conversion of [Ba(H<sub>2</sub>O)<sub>9</sub>]²⁺ to dissolved [Ba(C<sub>6</sub>H<sub>4</sub>O<sub>2</sub>)(H<sub>2</sub>O)<sub>7</sub>] in water with uptake of one C<sub>6</sub>H<sub>4</sub>O<sub>2</sub>²⁻ and loss of 2 H<sub>2</sub>O, ligand, in any protonation state: catecholate by r2SCAN-D4/SMD//B3LYP-D4 with 12 explicit outer waters (remark: the same calculation in ωB97M-V/SMD missed its lab check; the method's mean absolute error on like measurements is 1.9 log units) => log10 of the binding constant at 25 °C 6.0
elementary step CH<sub>3</sub>CH<sub>2</sub>CH* → CH<sub>3</sub>CH<sub>2</sub>C* + H* on the Si-terminated (011) surface of PtSi (axes b < a < c) by optB88-vdW//rev-vdW-DF2 (remark: not checked against measurements; the surface itself rearranges) => reaction energy (each species adsorbed separately) 0.30 eV
monoclinic HfO2 [P21/c], Pd on Hf's site, net spin 1 μB at charge -1 and 0 μB at charge -2, in a metastable form at charge -1 by HISS => mass-weighted displacement ΔQ between the charge states (-1/-2) 5.46 amu^½ Å, largest displacement of an atom between the charge states (-1/-2) 0.45 Å
adsorbate-free Ge-terminated Si(001) surface with 2×1 periodicity, reaction SiH2Cl2(g) → SiHCl2* + H* (dissociative adsorption) at the two atoms of one dimer (bare Ge and bare Ge), A = 2.36 nm² per surface cell by HSE06-D3(BJ)//r2SCAN+rVV10 (remark: r2SCAN+rVV10 missed its lab check on barriers) => activation barrier (from the adsorbed state) 0.64 eV, transition-state energy (relative to the separated reactants) 0.02 eV, reverse barrier 2.00 eV, overall barrier (largest rise from any state to a later one) 0.64 eV
gallium-doped wurtzite Al<sub>0.75</sub>Sc<sub>0.25</sub>N (16.7% of cation sites), (0001)-oriented film at -2% epitaxial strain, biaxial, one Al<sub>28</sub>Sc<sub>12</sub>Ga<sub>8</sub>N<sub>48</sub> special quasirandom structure, uniform switching through the hexagonal layered (h-BN-type) phase by r2SCAN+rVV10 => spontaneous polarization (half the charge switched along c) 130.2 μC/cm², mean travel of the anions relative to the cations 1.237 Å, effective charge of an anion over its travel -2.93 e
Rh(111) with one top-layer Rh atom replaced by H, H sits at the side of the vacancy, whose formation is included by rev-vdW-DF2 (remark: this method missed its lab check on pure metals) => substitution energy (H taken from gaseous ½ H2, Rh returned to solid Rh) 0.88 eV, segregation energy (from the like site 4.3 Å deep, negative if this site is favored) -1.07 eV
a shorted capacitor of tetragonal (P4mm) BaTiO3 (001) between NiO2-ended LaNiO3(001) electrodes, 17 cation planes thick, ending in BaO, cubic perovskite LaNiO3 strained to fit the film, abrupt single-domain model, planes counted from the interface that the polarization points away from by r2SCAN+rVV10 (remark: not checked against measurements) => out-of-plane polar cation-anion offset in cation plane 1 0.04 Å, out-of-plane polar cation-anion offset in cation plane 2 0.07 Å, out-of-plane polar cation-anion offset in cation plane 3 0.07 Å, out-of-plane polar cation-anion offset in cation plane 4 0.09 Å, out-of-plane polar cation-anion offset in cation plane 5 0.07 Å, out-of-plane polar cation-anion offset in cation plane 6 0.09 Å
bare copper(111) versus amorphous SiO<sub>2</sub>, OH coverage 4.1 nm⁻², initial uptake of tetraisopropoxohafnium with no inhibitor, precursor partial pressure 10 Pa by transition-state theory on optB88-vdW//r2SCAN+rVV10 (no better than guessing on published processes) (remark: r2SCAN+rVV10 missed its lab check on sticking probabilities; first steps on ideal surfaces, not a film's selectivity; one patch of a glass that a learned potential made; the slab has a lower form; this approach missed its lab check on selectivity; uptake on Cu(111) may be too high) => log10 of the uptake rate on Cu(111) over that on SiO2 (150 °C) 0.0
P21/c-phase ZrO<sub>2</sub> doped with scandium (6.25% of cations), with oxygen vacancies on 1.56% of oxygen sites for charge compensation and on another 1.56% without compensation, stress-free, Zr<sub>30</sub>Sc<sub>2</sub>O<sub>62</sub> SQS supercell, one configuration by HSE06 on r2SCAN+rVV10 geometries (remark: not checked against measurements) => calculated band gap (counting any defect levels) 2.27 eV
intermediate of the gas-phase oxygen transfer CoCp(CO) + N2O → CoOCp(CO) + N2, triplet electronic state, with both the bonds the reaction breaks and those it forms by ωB97X-D3(BJ) => N-O distance (bond that the reaction breaks) 1.38 Å, N-O Mayer bond order (bond that the reaction breaks) 0.95, Co-O distance (bond that the reaction forms) 1.85 Å, Co-O Mayer bond order (bond that the reaction forms) 0.72
oxygen-vacancy–sulfur complex near the interface of an amorphous HfO<sub>2</sub> film on amorphous In<sub>3</sub>GaZn<sub>2</sub>O<sub>8</sub>, depth in a-HfO<sub>2</sub> = 0.1 Å, relative to interface 1 by HISS (remark: one site in one model; a metastable level in HSE06; includes a wider rearrangement of the stack; the same calculation in HSE06 missed its lab check) => transition level above valence band of amorphous In3GaZn2O8 (+3/+2) 1.66 eV
GeTe [R3m], polar rhombohedral structure, in tension along [10-10], other stresses relaxed by GGA-PBEsol => true tensile stress (at 0.5% tensile strain) 0.39 GPa, true tensile stress (at 1% tensile strain) 0.68 GPa, true tensile stress (at 1.19% tensile strain) 0.68 GPa, true tensile stress (at 1.38% tensile strain) -0.42 GPa, true tensile stress (at 1.75% tensile strain) -0.23 GPa, true tensile stress (at 2.5% tensile strain) 0.22 GPa
SiO<sub>2</sub>/4H-SiC (polar faces, model 2), model's 23 Si atoms bonded to four O in the amorphous SiO2 in a stack by PBEsol on HSE06 geometries (remark: atoms' shifts narrowly missed their lab check; one small model of the interface; the frozen core made Si's shifts 12% too large in test molecules; includes this model's interface dipole) => mean initial-state Si 2p binding-energy shift (relative to the mean line inside the 4H-SiC) 0.92 eV, lowest initial-state Si 2p binding-energy shift (relative to the mean line inside the 4H-SiC) 0.53 eV, highest initial-state Si 2p binding-energy shift (relative to the mean line inside the 4H-SiC) 1.31 eV
amorphous Al2O3 with 7.2 OH per nm², tricarbonyl(cycloheptatriene)molybdenum adsorbed on a full inhibitor layer of (dimethylamino)trimethylsilane (bound by SiMe3(NMe2) + H* → SiC3H9* + C2H7N; 2.7 per nm²), 1.11 nm² cell by r2SCAN+rVV10 (remark: one patch of a glass that a learned potential made; the slab has a lower form) => shortest distance from the molecule's O to the surface's H 1.95 Å, height of the precursor's Mo above the undisturbed layer's top heavy atom 1.5 Å, net Bader charge of the adsorbed molecule -0.02 e
NiAs-type CuSn, DFT-r2SCAN optimised crystal structure by r2SCAN with spin–orbit coupling => product ρλ of resistivity and mean free path (constant mean free path, along a) 8.81 ×10⁻¹⁶ Ω m², product ρλ of resistivity and mean free path (constant mean free path, along c) 10.3 ×10⁻¹⁶ Ω m², product ρλ of resistivity and mean free path (constant mean free path, from the conductivity's mean over directions) 9.26 ×10⁻¹⁶ Ω m²
body-centered cubic Mo by r²SCAN (remark: not checked against measurements) => share of the projected density of states at the Fermi level (Mo s orbitals) 6 %, share of the projected density of states at the Fermi level (Mo p orbitals) 7 %, share of the projected density of states at the Fermi level (Mo d orbitals) 87 %